Simulation summary

Compound; Symmetry; Method; Result
Ca₂Au₃ZnAl₄; P4̄m2, #115; DFT (r2SCAN); mean atomic volume 19.9 Å3/atom
C21H14NOP; P21; hybrid DFT (HSE06); "theoretical direct band gap 3.06 eV; theoretical Eg (with SOC) 3.06 eV"
Co2FeSe4; C2/m; r2SCAN + spin-orbit coupling; "magnetocrystalline anisotropy coefficient 0.19 MJ/m³; magneto-crystalline anisotropy energy E_MCA 0.15 meV per magnetic atom"
Ba₂PdAsH; P2₁/m, #11; r2SCAN+rVV10; "mean Bader charge on barium atoms 1.27 e; mean Bader charge on palladium atoms -0.61 e; mean Bader charge on arsenic atoms -1.40 e; mean Bader charge on hydrogen atoms -0.53 e"